Simulation summary

Formula  Space group  Case  Method  Remark  Result
Ba$_2$BiSbO$_6$ (01$\bar{1}$2) with a Si (100) overlayer  -  -  r2SCAN+rVV10 with HSE06 band edges  -  VBO (Si − Ba$_2$BiSbO$_6$) 1.37 eV; CBO (Si − Ba$_2$BiSbO$_6$) -0.11 eV
Li$_5$Ni$_3$Ti$_2$O$_{10}$  P$\bar{1}$, triclinic  -  r2SCAN+U shifted to the HSE06 gap  -  absorption coefficient at 589 nm from direct transitions 3.8 per μm
Au$_4$Si  Im$\bar{3}$m, cubic  -  r²SCAN  -  electric field gradient V$_{zz}$ at Au -20.2 ×10²¹ V/m²; Au quadrupolar asymmetry parameter η$_Q$ 0.00; abs(C$_Q$) for Au 268 MHz; Au NQR frequency ν$_{NQR}$ (highest line) 134 MHz
CrAu$_3$  Pmmn, orthorhombic  -  r2SCAN + SOC  -  orbital magnetic moment of chromium with spins along the b axis -0.031 μ_B; Cr orbital magnetic moment (spin quantization axis along [−0.04 0 1]) -0.028 μ_B
Ti$_2$CrRh  P4/mmm, tetragonal  -  r2SCAN + SOC  -  orbital moment of Cr for c-axis magnetisation -0.002 μ_B; orbital moment per Cr atom (M ∥ a) -0.005 μ_B
BaCaGaF$_7$  P2/c, monoclinic  electrons  HSE06 + SOC  -  absolute Seebeck coefficient S(T = 900 K) at doping level N = 1e+18 cm⁻³ -559 μV/K; absolute Seebeck coefficient S(T = 900 K) at doping level N = 1e+19 cm⁻³ -362 μV/K; absolute Seebeck coefficient S(T = 900 K) at doping level N = 1e+20 cm⁻³ -175 μV/K
MnRhGa2  P4/mmm  -  r2SCAN + SOC  -  magnetocrystalline anisotropy constant 0.98 MJ/m³; MAE 0.34 meV per magnetic atom; anisotropy field B$_a$ 4.1 T; magnetic hardness parameter 1.87; upper limit of the energy product 70 kJ/m³
monoclinic K₂Cr₂UTe₆  C2/m  -  r2SCAN+rVV10  -  mean Bader basin volume V$_{Bader}$ of K 23.2 Å3; mean Bader basin volume V$_{Bader}$ of Cr 12.7 Å3; mean Bader basin volume V$_{Bader}$ of U 22.5 Å3; mean Bader basin volume V$_{Bader}$ of Te 43.9 Å3
Ni$_3$MnS$_4$  P$\bar{4}$3m, cubic  -  r²SCAN  -  B/G ratio 1.55; longitudinal sound velocity 4.48 km/s
Pt (001) on an α-cristobalite-structured SiO$_2$ (111) substrate  -  -  r2SCAN+rVV10  this method failed a lab check: a work of adhesion's change between two substrates  interface separation energy 0.30 J/m²; adhesion work (no more than twice the surface energy of the metal) 0.30 J/m²; equilibrium wetting angle θ$_{eq}$ 152 degrees
PdPt$_4$Cu  P4/mmm, tetragonal  -  r2SCAN + SOC  -  magnetocrystalline anisotropy constant -0.82 MJ/m³; MAE -0.15 meV per magnetic atom
SrCo$_2$In$_5$  Immm, orthorhombic  -  r2SCAN + SOC  -  magnetocrystalline anisotropy constant 0.023 MJ/m³; MAE 0.013 meV per magnetic atom